Computed values

| Compound | Functional | Remark | Excess energy of Co on a substitutional site over the most favorable Co configuration there [eV] | Relative energy of the Co interstitial or interstitialcy, referenced to the most stable Co state there [eV] |
|---|---|---|---|---|
| diffusive transport of Co in a bulk bcc Nb matrix | r²SCAN | this method missed its lab check | 0.00 | 2.03 |